Calculated properties

- CuAlSeS (Cc, No. 9): SevenNet-0 (machine-learned potential) G_VRH 25.64 GPa, E_Hill 68.37 GPa, highest Γ-point phonon frequency of the simulation cell 388.1 cm-1, excess enthalpy over a mechanical mixture of I-42d CuAlSe2 and I-42d CuAlS2 6.829 meV/atom, isotropic Poisson ratio (VRH) 0.333, longitudinal sound velocity vl (polycrystalline) 4.995 km/s
- GeC2N2S2 (P-1, No. 2): rVV10 G_VRH 5.73 GPa, E_Hill 15.08 GPa, isotropic Poisson ratio (VRH) 0.317
- Mg2CoZn2In (C2/m, No. 12): PET-OMat-S (machine-learned potential) G_VRH 40.10 GPa, E_Hill 102.0 GPa, isotropic Poisson ratio (VRH) 0.272, longitudinal sound velocity vl (polycrystalline) 4.732 km/s, S-wave velocity of the polycrystalline material 2.649 km/s, Debye temperature (elastic) 340.7 K
- cubic zinc(II) sulfide: PET-MAD-S 1.6 (machine-learned potential) G_VRH 34.37 GPa, E_Hill 89.44 GPa, elastic tensor component C11 102.8 GPa, elastic tensor component C12 61.05 GPa, elastic tensor component C44 47.97 GPa, isotropic Poisson ratio (VRH) 0.301; vs experiment: shear modulus 31.5 GPa (cubic), Young's modulus 74 GPa (polycrystal, standard CVD), C11 108 GPa (cubic, single crystal, 298 K), C12 65.34 GPa (cubic, single crystal, 298 K), C44 45.1 GPa (cubic, single crystal, 302 K), Poisson's ratio 0.29 (sphalerite, CVD material)